Compound & Symmetry & Case & Theory & Remark & Result \\
\hline
AuLi & I41/amd & - & WC & - & density of states within about 0.2 eV of the Fermi level 0.276 states/eV per atom; mean Fermi velocity 8.801 10⁵ m/s \\
PtAu$_2$ & Cmcm & - & r2SCAN meta-GGA & - & density of states within about 0.2 eV of the Fermi level 0.335 states/eV per atom; Drude plasma energy (mean over directions) 5.813 eV; resistivity times mean free path, ρλ (mean over directions) 12.61 10⁻¹⁶ Ω m² \\
TaHf2S2Se4 & P3m1 & - & HISS+SOC & - & density of states within about 0.2 eV of the Fermi level 0.226 states/eV per atom \\
Sr$_2$YS$_3$ & P-3m1 & same cell size and shape as Ca$_2$YS$_3$ & HSEsol & - & density of states within about 0.2 eV of the Fermi level 0.196 states/eV per atom \\
V5Ag & Cmmm & - & r2SCAN meta-GGA & - & density of states within about 0.2 eV of the Fermi level 0.887 states/eV per atom; Drude plasma energy (mean over directions) 3.867 eV; resistivity times mean free path, ρλ (mean over directions) 10.96 10⁻¹⁶ Ω m² \\
NbRuIrMo & Pmmm & - & HSE06 hybrid DFT & - & density of states within about 0.2 eV of the Fermi level 0.770 states/eV per atom; mean Fermi velocity 6.282 10⁵ m/s; shear modulus (Hill average) 114.6 GPa; Young's modulus (Hill average) 305.0 GPa; Poisson's ratio (Hill average) 0.331; longitudinal speed of sound in a polycrystal 5.821 km/s \\
HfCoGe2 & P4/nmm & - & mBEEF & - & density of states within about 0.2 eV of the Fermi level 0.411 states/eV per atom \\
RbIrS$_2$ & R-3m & - & TPSS & - & density of states within about 0.2 eV of the Fermi level 0.325 states/eV per atom; mean Fermi velocity 2.397 10⁵ m/s \\
BaZn$_3$In & I4mm & - & vdW-DF3-opt2 & - & density of states within about 0.2 eV of the Fermi level 0.619 states/eV per atom \\
ordered Nb$_{0.5}$Ta$_{0.5}$SiC$_2$ & P3m1 & - & BEEF-vdW & - & density of states within about 0.2 eV of the Fermi level 0.390 states/eV per atom \\
Mg4PdAg & P4/mmm & - & DFT-LDA & - & density of states within about 0.2 eV of the Fermi level 0.340 states/eV per atom \\
AuCu & R-3m & - & HSE06 hybrid DFT & - & density of states within about 0.2 eV of the Fermi level 0.231 states/eV per atom; mean Fermi velocity 14.14 10⁵ m/s \\
Ta$_6$CSb & R-3 & - & HSE06 hybrid DFT & - & density of states within about 0.2 eV of the Fermi level 0.542 states/eV per atom \\
ordered Ba$_{0.5}$Sr$_{1.5}$CoPdN & Fmmm & (010) biaxial strain, ε$_∥$ = +1%, ε$_⊥$ = 0 & HSE06 hybrid DFT & - & density of states within about 0.2 eV of the Fermi level 0.313 states/eV per atom; energy relative to the unstrained cell 2.724 meV/atom; mean in-plane stress, positive in tension 2.053 GPa \\
Ba$_2$V$_2$Se$_2$OF$_2$ & I4/mmm & - & AM05 & not the ground state & density of states within about 0.2 eV of the Fermi level 0.524 states/eV per atom; spin polarisation near the Fermi level 26.16 %; largest spin moment on one atom 1.307 μB \\
Ca$_2$PtNi$_3$ & R-3m & - & DFT-LDA & - & density of states within about 0.2 eV of the Fermi level 0.828 states/eV per atom \\
Sr$_2$CaAg & P4mm & - & PBEsol+D3(BJ) & - & density of states within about 0.2 eV of the Fermi level 0.992 states/eV per atom \\
Mg$_2$CoZn$_2$Cu & C2/m & - & vdW-DF3-opt2 & - & density of states within about 0.2 eV of the Fermi level 0.438 states/eV per atom \\
CuAg$_4$In$_3$ & P-6m2 & - & DFT (PBEsol) & doubtful & density of states within about 0.2 eV of the Fermi level 0.372 states/eV per atom \\
TiTaW$_2$Mo$_4$ & P4/mmm & - & rSCAN & - & density of states within about 0.2 eV of the Fermi level 0.553 states/eV per atom \\
NiAgIn$_4$ & P4/mmm & pressurized to 6 GPa & r2SCAN-L & - & density of states within about 0.2 eV of the Fermi level 0.356 states/eV per atom \\
TiPt5P & P4/mmm & - & optB88-vdW & - & density of states within about 0.2 eV of the Fermi level 0.631 states/eV per atom \\
HfZrS2Te2 & Cm & -1% biaxial strain in the (100) plane & r2SCAN+D3(BJ)-ATM+SOC & - & density of states within about 0.2 eV of the Fermi level 0.103 states/eV per atom \\
NaO$_3$ & P2$_1$ & uniaxial strain ∥ [001]: -0.5% & r2SCAN meta-GGA & - & density of states within about 0.2 eV of the Fermi level 1.145 states/eV per atom; energy relative to the unstrained cell 0.027 meV/atom; uniaxial stress, positive in tension -0.048 GPa \\
ordered In$_{0.5}$Ga$_{0.5}$Sb$_{0.75}$As$_{0.25}$ & P3m1 & (0001) biaxial strain, ε$_∥$ = +3%, ε$_⊥$ = 0 & r2SCAN meta-GGA & - & density of states within about 0.2 eV of the Fermi level 0.066 states/eV per atom; energy relative to the unstrained cell 18.60 meV/atom; mean in-plane stress, positive in tension 3.038 GPa \\
Ca$_2$Pd$_2$Sn & Immm & - & HISS & - & density of states within about 0.2 eV of the Fermi level 0.347 states/eV per atom \\
ZrMoS$_4$ & Pm & +3% equibiaxial strain in (001) & r2SCAN meta-GGA & - & density of states within about 0.2 eV of the Fermi level 0.623 states/eV per atom \\
WTa & Fd-3m & on the lattice of WMo & DFT-LDA & - & density of states within about 0.2 eV of the Fermi level 0.592 states/eV per atom \\
Al$_4$N$_3$Sb & Pmm2 & - & DFT-LDA & - & density of states within about 0.2 eV of the Fermi level 0.130 states/eV per atom \\
Sc3ZrCu2 & P4/mmm & +2.4% biaxial strain in the (001) plane & DFT (PBEsol) & - & density of states within about 0.2 eV of the Fermi level 0.896 states/eV per atom; mean in-plane stress, positive in tension 3.238 GPa \\
Mg$_2$ScZrAu$_2$Cu$_2$ & P-4m2 & - & vdW-DF3-opt2 & - & density of states within about 0.2 eV of the Fermi level 0.606 states/eV per atom \\
ordered Ba$_2$Sb$_{0.5}$P$_{0.5}$ & P4/mmm & same cell size and shape as Ba$_4$AsP & DFT (PBEsol) & - & density of states within about 0.2 eV of the Fermi level 0.677 states/eV per atom; Drude plasma energy (mean over directions) 2.303 eV; Drude plasma energy (in the basal plane) 2.304 eV; Drude plasma energy (along c) 2.301 eV; resistivity times mean free path, ρλ (mean over directions) 33.24 10⁻¹⁶ Ω m²; resistivity times mean free path, ρλ (in the basal plane) 31.57 10⁻¹⁶ Ω m² \\